Computed values

| Compound | Space group | System | Theory | Calculated band-gap energy [eV] |
|---|---|---|---|---|
| cubic MgZrRuRh | F-43m | (110) facet, 4.5 Å thick | HSE06 hybrid DFT | 0.0 |